DFT results

Q: What does r2SCAN meta-GGA give for BaRh$_{2}$Si$_{2}$(001) in P2$_{1}$/c, no. 14 (top layer Si, then Rh and Si)?
A: The outer atoms move out from slab middle (Si) is 0.03 Å.

Task: estimate the r²SCAN+rVV10 result for AgZn$_{2}$InTe$_{4}$(001) in I-42m, no. 121 (top layer half a layer of Zn, then 2 Te).
Answer: outer atoms move out from slab middle (Zn) -1.42 Å

Q: What does r²SCAN+rVV10 give for Rb$_{2}$Se$_{5}$(001) in P2$_{1}$2$_{1}$2$_{1}$, no. 19 (top layer Se, then RbSe)?
A: The outer atoms move out from slab middle (Se) is -0.04 Å.

Task: estimate the r2SCAN meta-GGA result for LiSr$_{2}$Fe$_{2}$N$_{3}$(110) in C2/c, no. 15 (top layer half a layer of N, then LiSrFe).
Answer: outer atoms move out from slab middle (N) -0.84 Å

Q: What does r2SCAN meta-GGA give for the (0001) surface of Ag5Pb2O6 in P-31m (ending in half a plane of Pb over 3 O)?
A: The outer atoms move out from slab middle (Pb) is -0.16 Å.

Task: estimate the r2SCAN meta-GGA result for the (010) surface of beta-MoB in Cmcm (ending in B over Mo).
Answer: outer atoms move out from slab middle (B) -0.27 Å

Q: What does r²SCAN+rVV10 give for α-As$_{2}$Te$_{3}$(100) (top layer Te, then As)?
A: The outer atoms move out from slab middle (Te) is -0.03 Å.

Q: What does r2SCAN meta-GGA give for Hg(OH)F(100) in P2$_{1}$2$_{1}$2$_{1}$, no. 19 (top layer H, then O, F and 2 Hg)?
A: The outer atoms move out from slab middle (H) is -0.59 Å.

Q: What does r2SCAN meta-GGA give for the (011) surface of Sr3In11 in Immm (ending in half a plane of In over In and Sr)?
A: The outer atoms move out from slab middle (In) is -0.21 Å.

Task: estimate the r2SCAN meta-GGA result for La$_{3}$MoN$_{5}$(100) in I4/mcm, no. 140 (top layer La, then 2 N).
Answer: outer atoms move out from slab middle (La) -0.38 Å

Q: What does r²SCAN+U give for YCrO$_{3}$(100) in Pnma, no. 62 (top layer 2 O, then Y)?
A: The outer atoms move out from slab middle (O) is -0.22 Å.

Task: estimate the r2SCAN meta-GGA result for the (101) surface of Ti5FeSb2 in I4/mcm (ending in Ti over Sb).
Answer: outer atoms move out from slab middle (Ti) -0.23 Å

Task: estimate the r²SCAN+rVV10 result for BaPdTe(10-11) in P6$_{3}$/mmc, no. 194 (top layer half a layer of Ba, then Pd).
Answer: outer atoms move out from slab middle (Ba) -0.34 Å

Task: estimate the r2SCAN meta-GGA result for the (013) surface of Ba2CaF6 in Immm (ending in F over 2 F).
Answer: outer atoms move out from slab middle (F) -0.10 Å

Task: estimate the r2SCAN meta-GGA result for cubic SrHfO$_{3}$(210) in Pm-3m, no. 221 (top layer half a layer of SrO, then HfO$_{2}$).
Answer: outer atoms move out from slab middle (Sr) -0.45 Å and outer atoms move out from slab middle (O) -0.25 Å

Task: estimate the r²SCAN+rVV10 result for a (1 0 0) slab of orthorhombic C5H9ErN2O8 in C2221 (terminated by a half-occupied layer of H6C4 over 2 H).
Answer: outer atoms move out from slab middle (C) 0.70 Å

Task: estimate the r2SCAN meta-GGA result for V$_{2}$W$_{2}$Mo$_{3}$(001) in C2/m, no. 12 (top layer half a layer of Mo, then V).
Answer: outer atoms move out from slab middle (Mo) -0.17 Å

Task: estimate the r2SCAN meta-GGA result for Nb$_{2}$O$_{3}$(100) in C2/c, no. 15 (top layer O, then Nb).
Answer: outer atoms move out from slab middle (O) -0.02 Å

Task: estimate the r2SCAN meta-GGA result for Ni$_{2}$Pt(100) in C2/m, no. 12 (top layer half a layer of Ni, then NiPt).
Answer: outer atoms move out from slab middle (Ni) -0.19 Å

Task: estimate the r²SCAN+rVV10 result for the (110) surface of Ca11Bi10 in I4/mmm (ending in half a plane of Bi over 2 Bi and Ca4Bi2).
Answer: outer atoms move out from slab middle (Bi) 0.10 Å

Task: estimate the r²SCAN+rVV10 result for PbTe$_{3}$(110) in P4/mmm, no. 123 (top layer PbTe$_{3}$, then PbTe$_{3}$).
Answer: outer atoms move out from slab middle (Pb) -0.11 Å

Q: What does r²SCAN+rVV10 give for Bi$_{3}$ScSe$_{6}$(100) in P2$_{1}$/m, no. 11 (top layer BiSe, then Se)?
A: The outer atoms move out from slab middle (Se) is 0.24 Å and the outer atoms move out from slab middle (Bi) is 0.01 Å.

Task: estimate the r²SCAN+rVV10 result for AgHg$_{2}$InS$_{4}$(110) in I-42m, no. 121 (top layer half a layer of Hg$_{2}$S$_{2}$, then AgInS$_{2}$).
Answer: outer atoms move out from slab middle (S) 0.20 Å and outer atoms move out from slab middle (Hg) -0.90 Å

Task: estimate the r²SCAN+rVV10 result for KOH·4H$_{2}$O(11-1) in P2$_{1}$/c, no. 14 (top layer half a layer of O$_{2}$H$_{2}$, then 2 H).
Answer: outer atoms move out from slab middle (H) -0.45 Å and outer atoms move out from slab middle (O) -0.12 Å

Q: What does r²SCAN+rVV10 give for Ag$_{2}$GeTe$_{2}$S(100) in Cmc2$_{1}$, no. 36 (top layer Te, then Ag)?
A: The outer atoms move out from slab middle (Te) is 0.06 Å.

Q: What does r2SCAN meta-GGA give for Y$_{6}$PtS$_{5}$(010) in C2/m, no. 12 (top layer Y$_{2}$S$_{2}$, then Y$_{2}$PtS)?
A: The outer atoms move out from slab middle (S) is 0.04 Å and the outer atoms move out from slab middle (Y) is -0.12 Å.

Q: What does r2SCAN meta-GGA give for the (0001) surface of BaIr2O6 in P-31m (ending in half a plane of Ba over 3 O)?
A: The outer atoms move out from slab middle (Ba) is -0.48 Å.

Task: estimate the r²SCAN+rVV10 result for LiClO$_{4}$·3H$_{2}$O(10-10) in P6$_{3}$mc, no. 186 (top layer 2 O, then ClOH$_{2}$).
Answer: outer atoms move out from slab middle (O) -0.11 Å

Task: estimate the r2SCAN meta-GGA result for SrCo$_{2}$Ge$_{2}$(001) in I4/mmm, no. 139 (top layer half a layer of Sr, then Ge).
Answer: outer atoms move out from slab middle (Sr) -0.24 Å

Q: What does r2SCAN meta-GGA give for La$_{3}$Ga$_{4}$Al$_{2}$(20-1) in C2/m, no. 12 (top layer Ga, then La)?
A: The outer atoms move out from slab middle (Ga) is -0.01 Å.

Task: estimate the r2SCAN meta-GGA result for V$_{3}$SiC(130) in Cmcm, no. 63 (top layer Si, then V).
Answer: outer atoms move out from slab middle (Si) 0.07 Å

Task: estimate the r2SCAN meta-GGA result for AuSn$_{4}$(001) in I4$_{1}$/a, no. 88 (top layer half a layer of Au, then 2 Sn).
Answer: outer atoms move out from slab middle (Au) -1.44 Å